Calculated properties

formula; space group; system; theory; net spin magnetization integrated over the cell [Bohr magnetons]; maximum spin magnetic moment on a single atom [Bohr magnetons]
hexagonal PSr; P-62m; substitutional Si on the P site (site 1 of 2), 1 out of 18; MS1; 1; 0.145
cubic C2N4Si; Pn-3m; substitutional Re on the Si site, 1 out of 8; DFT-r2SCAN; 1; 0.363